GW (G0W0@HSE06) run on GaY2Sc2N5 [R-3m], fixed Sc2In2GaN5 cell finished: calculated minimum direct energy gap = 1.904 eV
GAM run on AlCu5Co [I4mm] (remark: doubtful: it includes the strain energy of another functional's geometry) finished: formation energy from the elements = 0.06 eV per atom
BEEF-vdW run on anti-ThCr2Si2-type BiGd2O2, strained +3% in shear between [100] and [001] finished: density of states within about 0.2 eV of the Fermi energy = 0.145 states/eV per atom, spin polarization around the Fermi energy = -13.83 %, highest spin moment of any atom = 6.743 μB
DFT (r2SCAN) run on SnC [Fm-3m] finished: formation energy from the elements = 1.22 eV per atom
PET-OMAD-S (machine-learned potential) run on AlInTe2 [I4/mcm] finished: single-crystal elastic constant C44 = 17.20 GPa, Poisson's ratio (Hill) = 0.242, longitudinal acoustic velocity (polycrystalline average) = 2.909 km s⁻¹, shear sound speed (polycrystalline) = 1.697 km s⁻¹, elastic Debye temperature θ_D = 182.6 K
hybrid DFT (HSE06) run on Al3In4Sb7 [R3m], biaxially strained by +1.5% in the (0001) plane finished: calculated minimum direct energy gap = 0.783 eV, strain-induced change in total energy = 4.783 meV atom⁻¹, mean in-plane stress (negative in compression) = 1.520 GPa
DFT (r2SCAN) run on Co2Ta [I4/mmm] finished: formation energy from the elements = -0.12 eV per atom
SevenNet-0+D3(BJ) (machine-learned potential) run on CH4N2S [P4/nmm] finished: single-crystal elastic constant C44 = 11.12 GPa, Poisson's ratio (Hill) = 0.292